Simulation summary

## InLiNa2Br2Cl4 (P1)
vdW-DF-C09 results
formation energy: -1.86 eV per atom

## LiRbI2O6 (Pm)
DFT (r2SCAN) results
formation energy: -0.98 eV per atom